Formula & Space group & Functional & Remark & Heat of formation [eV/atom] \\
\hline
Cd$_{3}$InAlO$_{6}$ & R3m & RPBE & doubtful: it includes the strain energy of another functional's geometry & -1.51 \\